DFT results

Compound & Space group & System & Method & Remark & Result \\
\hline
Cd3 Hg1 S5 Zn1 & P1 & Ga on the Cd site (GaCd) (site 1 of 3), 1 in 9 & PET-MAD-S 1.6 (machine-learned potential) & - & substitution energy 0.20 eV \\
Pt1 Sc1 & - & slab model of the (110) surface, about 14 Å thick, with Ni for the outermost Pt & HSE06 & - & vacuum work function 3.47 eV \\
C8 Si7 Ti1 & Cm & neutral missing Si atom (VSi) (site 2 of 7), 32-atom cell, from the pure elements & r2SCAN+D3(BJ) & doubtful: the cell, or its vacuum, may be too small for this result & defect formation enthalpy ΔH$_f$ 6.11 eV \\
As5 Bi3 Se12 & Pm & - & PBEsol & - & formation enthalpy -0.17 eV atom⁻¹ \\
Sn4 Ti7 & R-3m & (10-11) face, 4.8 Å film & HSE06 & doubtful: it includes the strain energy of another functional's geometry & surface energy σ 1.60 J/m2 \\
Ge3 Si2 Sn1 & Cmc2$_1$ & (110) face, 7.9 Å film, hydrogen-capped & HSE06 & - & valence band maximum below the vacuum level 5.04 eV \\
Sc3CoAl3Sn2 & P-62m & (10-10) surface, 18.0 Å film & LDA & doubtful: it includes the strain energy of another functional's geometry & surface energy σ 1.27 J/m2 \\
Cd3 Cl2 O2 & P2$_1$/c & (001) face, 8.9 Å film & r2SCAN+D4 & - & computed bandgap 2.16 eV \\
C4 Hf6 N1 Zr2 & C2/m & - & r2SCAN & - & atomic volume 15.2 Å³/atom \\
Al4GeSiO10 & Amm2 & N substituting for O (site 4 of 6), 1 in 30 & r2SCAN+D3(BJ) & - & total spin magnetic moment of the cell 1 Bohr magnetons; largest on-site spin moment 0.638 Bohr magnetons \\
Al1 Ca2 Ga3 Ir4 & P-4m2 & neutral missing Ga atom (VGa) (4-fold site), 30-atom cell & HSEsol & - & density of states N(E) averaged over approximately E$_F$ ± 0.4 eV 0.343 states/eV per atom \\
Ge4 Se2 Sn3 Te5 & Cm & neutral Sn antisite on the Se site (SnSe) (next to 3 Ge and 3 Sn), 42-atom cell, from the pure elements & PBEsol & - & defect formation enthalpy ΔH$_f$ 1.45 eV \\